Within PET-OMat-S (machine-learned potential), PtIn5 (I4/mcm) is found to have an E_f of -0.20 eV atom⁻¹.
Within DFT-HSE06, an isolated sheet of SnZnTe2 (remark: doubtful) is found to have an ionization potential (IP) of 6.19 eV.